At the r²SCAN level, hexagonal DyCuGe [P6_3mc] shows a mean Bader charge (Dy) of 1.60 e, a mean Bader charge (Cu) of -0.47 e and a mean Bader charge (Ge) of -1.14 e. According to r²SCAN, monoclinic Zr6Ir5Pd [P2/m] has a mean Bader charge (Zr) of 1.67 e, a mean Bader charge (Ir) of -1.78 e and a mean Bader charge (Pd) of -1.13 e.